Simulation summary

* hexagonal ThCd3 [P63/mmc, no. 194]: r2SCAN absorption cross section per unit volume of a small sphere in water from 400 to 700 nm 24 μm²/μm³, absorption cross section per unit volume of a small sphere in water from 700 to 1350 nm 4.2 μm²/μm³
* V2Pd3 [I4/mmm]: r2SCAN absorption cross section per unit volume of a small sphere in water from 400 to 700 nm 12 μm²/μm³, absorption cross section per unit volume of a small sphere in water from 700 to 1350 nm 4.0 μm²/μm³
* tetragonal Ba2Ag4InGa3 [P-4m2, no. 115]: r2SCAN absorption cross section per unit volume of a small sphere in water from 400 to 700 nm 29 μm²/μm³, absorption cross section per unit volume of a small sphere in water from 700 to 1350 nm 4.5 μm²/μm³
* Ti2CTe [R3m]: r2SCAN absorption cross section per unit volume of a small sphere in water from 400 to 700 nm 14 μm²/μm³, absorption cross section per unit volume of a small sphere in water from 700 to 1350 nm 5.7 μm²/μm³